Computed values

crystal  case  method  remark  result
gaseous RuMe  name: methylruthenium  ωB97M-V//ωB97X-D3(BJ)  not checked against measurements; spin-contaminated  vertical electron affinity 0.68 eV; adiabatic electron affinity 0.70 eV; anion vertical detachment energy 0.68 eV
gaseous FeI2(CO)  name: carbonyldiiodoiron  PBE0-D3(BJ)//ωB97X-D3(BJ)  not checked against measurements; probably a little low, as the bonds to iodine come out too short  vertical electron affinity 2.11 eV; anion vertical detachment energy 3.19 eV
gaseous Al(CF3)Cl2  name: dichloro(trifluoromethyl)aluminium  r2SCAN-D4//ωB97X-D3(BJ)  not checked against measurements  vertical electron affinity 0.36 eV; adiabatic electron affinity 1.75 eV; anion vertical detachment energy 2.85 eV
gaseous NiHI  name: hydridoiodonickel  PBE0-D3(BJ)//ωB97X-D3(BJ)  not checked against measurements; probably a little low, as the bonds to iodine come out too short  vertical electron affinity 2.34 eV; anion vertical detachment energy 2.69 eV
gaseous LuI  name: lutetium monoiodide  B2GP-PLYP-D3(BJ)//ωB97X-D3(BJ)  not checked against measurements; includes a large, rough spin-orbit shift; probably a little low, as the bonds to iodine come out too short  vertical electron affinity 0.24 eV
gaseous AsHI  name: hydridoiodoarsenic  ωB97M-V//ωB97X-D3(BJ)  not checked against measurements; probably a little low, as the bonds to iodine come out too short  vertical electron affinity 1.60 eV; anion vertical detachment energy 1.76 eV
gaseous CrOBr3  name: tribromooxochromium  ωB97M-V//ωB97X-D3(BJ)  not checked against measurements; unsure, as CCSD(T) disagrees  vertical electron affinity 4.22 eV; adiabatic electron affinity 4.66 eV
gaseous NiCpF  name: (cyclopentadienyl)fluoronickel  ωB97M-V//ωB97X-D3(BJ)  not checked against measurements  vertical electron affinity 0.98 eV; anion vertical detachment energy 1.86 eV